Relaxed structures from a DFT study of interstitial Ti in ScAl7N8 (Cm)

They can include metastable forms and reference structures, such as a clean host or a free molecule. Learned potentials proposed many of the starting structures, and made any amorphous part.

A periodic cell (Al28N32Sc4Ti, charge -1, atomic moments summing to 0.8 μB), relaxed in r2SCAN with forces of up to 0.12 eV/Å left:
65
Lattice="-5.0116 6.3218 5.4805 5.0116 6.3218 -5.4805 -5.0257 6.3218 -5.484" pbc="T T T"
Al -0.096 11.16 -8.112
N -0.591 9.482 -7.406
Al -2.514 9.482 -7.294
Al -2.467 12.672 -7.293
N -0.562 12.716 -7.26
N -2.861 6.355 -5.493
N 1.948 6.352 -5.479
N -3.035 9.482 -5.453
Sc 0.028 9.482 -5.451
N 2.091 9.482 -5.464
N -2.861 12.609 -5.493
Sc -4.952 12.87 -5.45
Al 0.042 6.346 -5.436
Al -4.997 9.482 -5.446
Sc -4.952 18.737 -5.45
N -5.582 7.923 -4.566
Al -2.458 7.895 -4.555
N -5.582 11.04 -4.566
Al -2.458 11.069 -4.555
Al -2.303 14.124 -4.583
N -0.58 7.818 -4.506
Al 2.583 7.903 -4.544
N -0.58 11.146 -4.506
N -5.835 14.318 -4.339
N -5.835 17.29 -4.338
Ti -4.147 15.804 -4.106
N -3.144 7.847 -2.782
Al -5.016 7.903 -2.803
Al -5.016 11.061 -2.803
N -3.144 11.117 -2.782
N -3.113 4.724 -2.743
Al -0.001 7.903 -2.732
N 1.929 7.909 -2.721
Al -0.001 11.06 -2.732
N -3.113 14.24 -2.742
Al 0.028 4.786 -2.636
N 1.908 4.758 -2.637
Al -5.108 14.126 -2.632
N -0.821 9.482 -2.108
N -5.567 9.482 -2.05
Al -2.677 9.482 -1.99
N -0.651 6.359 -1.889
N -0.651 12.605 -1.889
Al -2.434 3.16 -1.798
N -0.543 3.16 -1.807
Al -2.522 6.322 -1.838
Al -7.49 9.482 -1.789
Al -7.479 12.614 -1.813
N -5.573 12.57 -1.779
Al -2.522 12.642 -1.838
Al -0.76 9.482 -0.242
N -2.885 9.482 -0.067
Al -4.97 6.296 0.044
N -3.063 6.29 0.002
Sc -5.188 9.482 -0.015
N -7.312 9.482 0.072
Al -2.429 4.738 0.936
Al -7.314 11.162 0.897
Al -2.641 7.871 0.997
Al -2.641 11.092 0.997
N -5.431 7.737 1.072
N -5.431 11.227 1.072
N -3.082 4.733 2.759
Al -4.983 7.856 2.845
N -3.103 7.884 2.844
